Computed values

orthorhombic Hf1 Ni1 Si4 (space group Amm2), at 4 gigapascals by r2SCAN+rVV10 -> volume per atom 13.8 Å³/atom